Calculated properties

CH3CH(CH3)CHC(CH3)CH3* dissociation to CH3C(CH3)CHC(CH3)CH3* + H* at the (0001) surface of ruthenium by rev-vdW-DF2 → C–H distance in the transition state, breaking bond 1.44 Å, magnitude of the TS imaginary frequency with the slab atoms held fixed 678 cm^-1, net atomic Bader charges summed over the adsorbate in the transition state -0.28 e, ΔZPE‡ (forward) -0.13 eV